SiO2(101) (α-cristobalite, 4.9 NH2 nm⁻²), O atom (in O2; bonded to O; accepting an H bond from N) of reacted O3 (split into H2NO (with NH2 from the slab, with no bond to the surface) and O2 (on Si)), areal coverage of 0.61 per square nanometer by r2SCAN+rVV10 (remark: one of several forms of this termination; the surface is metastable, as it has a lower form; other products may be lower) → r(O-O) 1.42 Å, r(H···A) as hydrogen-bond acceptor from N–H 2.01 Å, height above the topmost non-hydrogen atom of the adsorbate-free surface 0.8 Å
pristine W(110), O atom (bonded to O, and to W of the surface) of intact adsorbed O2, areal coverage of 0.88 per square nanometer by r2SCAN+rVV10 (remark: at best metastable, as a reacted form is lower) → r(O-O) 1.27 Å, O–W bond length to the surface 1.82 Å, height above the topmost non-hydrogen atom of the adsorbate-free surface 2.1 Å
zinc-blende ZnS(110) with a monolayer of H2S (one per top-layer Zn) that is one-third dissociated to SH and H, O atom (in HO2; bonded to O, and to S of the surface) of reacted O3 (split into HO2 (with H from the slab, on S) and HOS (with SH from the slab, on Zn)), areal coverage of 0.82 per square nanometer by r2SCAN+rVV10 (remark: the surface is metastable, as it has a lower form; other products may be lower) → r(O-O) 1.46 Å, O–S bond length to the surface 1.60 Å, height above the topmost non-hydrogen atom of the adsorbate-free surface 1.8 Å
β-Si3N4(10-10) with 4.5 NH2 and 4.5 NH per nm², O atom (in O2; bonded to O, and to Si of the surface; accepting an H bond from N) of reacted O3 (split into H2NO (with NH2 from the slab, with no bond to the surface) and O2 (on Si)), coverage 0.76 per nm² by r2SCAN+rVV10 (remark: other products may be lower) → r(O-O) 1.41 Å, O–Si bond length to the surface 1.70 Å, r(H···A) as hydrogen-bond acceptor from N–H 2.08 Å, height above the topmost non-hydrogen atom of the adsorbate-free surface -0.1 Å